Simulation summary

At the r2SCAN level, Ga2Sr2Zn15 (R-3m) shows a mean Bader charge (Sr) of 1.29 e, a mean Bader charge (Zn) of -0.14 e and a mean Bader charge (Ga) of -0.22 e.